We ran DFT-r2SCAN on Ca2FeCo3Si2P2 (C2) (remark: without LO-TO splitting) and found that its highest Γ-point phonon frequency is 413 cm^-1.
We ran DFT-PBEsol on Ca2Au (Cmce) (+1% uniaxial strain along [100]) and found that its V/N is 32.6 Å³ per atom.
When InZrHf (P6_3/mmc, No. 194) is calculated with BEEF-vdW, the ΔHf is -0.14 eV per atom.
When Cd2Cs2F4BrCl (I4mm, No. 107) is calculated with DFT-PBEsol, the CBM effective mass is 0.42 m_0.